| Crystal | System | Method | Remark | Result |
|---|---|---|---|---|
| *CH3C(C)CH3 → *CH3C(C)CH2 + *H over Ru(10-15) | - | rev-vdW-DF2 | this method missed its lab check | E_TS − E_IS, with the adsorbed reactant as initial state 0.04 eV |
| reaction Ni(CH3CH(CH2)CH3)Cl* → NiCl* + CH3CH(CH2)CH3* on Al/Ni-terminated NiAl(110) | - | r2SCAN+rVV10//rev-vdW-DF2 | the same calculation in rev-vdW-DF2 missed its lab check | E_TS − E_IS, with the adsorbed reactant as initial state 0.68 eV |
| dissociation of adsorbed SiFI3 into adsorbed SiI3 and an adsorbed F atom on Si-terminated PtSi(011) (axes b < a < c) | - | optB88-vdW//rev-vdW-DF2 | the same calculation in rev-vdW-DF2 missed its lab check; a pose with a barely broken bond is lower; the path may rise further; only an estimate, as no saddle converged; further bonds break past the saddle | E_TS − E_IS, with the adsorbed reactant as initial state 0.18 eV |
| *CH3CCCCH → *CH2CCCCH + *H over Mo(110) | - | optB88-vdW//rev-vdW-DF2 | the same calculation in rev-vdW-DF2 missed its lab check | E_TS − E_IS, with the adsorbed reactant as initial state 0.69 eV; transition-state energy referenced to the vapour-phase reactant -4.65 eV |
| SiBrN(CH3)2* → N(CH3)2* + SiBr* on the Si-terminated TiSi(210) surface (b < c < a) | - | rev-vdW-DF2 | this method missed its lab check | E_TS − E_IS, with the adsorbed reactant as initial state 0.89 eV |
| isomerization of cyclic CCHCHCHCHCH(ads) to CHCHCHCHCHC(ads) over N/Ti-terminated TiN (100) | - | optB88-vdW//rev-vdW-DF2 | the same calculation in rev-vdW-DF2 missed its lab check | E_TS − E_IS, with the adsorbed reactant as initial state 2.22 eV |
| bond-breaking step that turns adsorbed CH3O into adsorbed HCHO plus hydrogen adatom on Co/Si-terminated CoSi2(110) | - | optB88-vdW//rev-vdW-DF2 | the same calculation in rev-vdW-DF2 missed its lab check; the barrier may be too low, as DFT didn't follow the whole path | E_TS − E_IS, with the adsorbed reactant as initial state 1.38 eV |
| step Al(Me-amd)Cl2_ads → Al(Me-amd)Cl_ads + Cl_ads over Al/Sc-terminated Al3Sc(111) | Me-amd: N,N'-dimethylacetamidinate | rev-vdW-DF2 | this method missed its lab check; a pose with a barely broken bond is lower; an earlier saddle may be higher; the top lies below the separated reactants or products | E_TS − E_IS, with the adsorbed reactant as initial state -0.09 eV |
| the reaction SiH3OH* → SiH2OH* + H* on Si-terminated Mo5Si3(110) | - | optB88-vdW//rev-vdW-DF2 | the same calculation in rev-vdW-DF2 missed its lab check; only an estimate, as no saddle converged | E_TS − E_IS, with the adsorbed reactant as initial state 0.27 eV; transition-state energy referenced to the vapour-phase reactant -0.97 eV |
| Si2H6* → SiH3SiH2* + H* on the Si-terminated NiSi2(111) surface | - | rev-vdW-DF2 | this method missed its lab check | E_TS − E_IS, with the adsorbed reactant as initial state 0.55 eV; transition-state energy referenced to the vapour-phase reactant 0.19 eV |
| fragmentation of adsorbed Mo(CO)2 into Mo(CO) and CO adspecies on Si-terminated t-MoSi2(112) | - | r2SCAN+rVV10//rev-vdW-DF2 | the same calculation in rev-vdW-DF2 missed its lab check | E_TS − E_IS, with the adsorbed reactant as initial state 1.60 eV |
| the reaction cyclo[C(CH2CH3)(SiCl2)CHCHCHCH]* → (EtCp)* + SiCl2* on Si-terminated IrSi(011) (axes b < a < c) | - | optB88-vdW//rev-vdW-DF2 | the same calculation in rev-vdW-DF2 missed its lab check | E_TS − E_IS, with the adsorbed reactant as initial state 1.04 eV |